First-principles data

crystal; symmetry; case; functional; remark; IP [eV]
BaThSb2; R-3m; (11-20) surface, 9.2 Å film; HISS; -; 3.96
potassium gadolinium sulfide (KGdS2); R-3m; (11-20) facet, film 6.1 angstroms in thickness; PBEsol; -; 4.15
thallium manganese tin chloride (Tl2MnSnCl6); R-3; (11-20) facet, film 14.8 angstroms in thickness; PBEsol; not the ground state; 5.18
Cu2TeCl6; R-3; sheet, 2 layers; rev-vdW-DF2; -; 6.15